We ran MACE-MPA-0 (machine-learned potential) on HgCdTe₂ [Cm, no. 8] (ordered Cm structure with 56% unlike-atom pairs) and found that its configurational energy relative to the ordered Cm structure containing 39% unlike pairs is -0.316 meV per atom.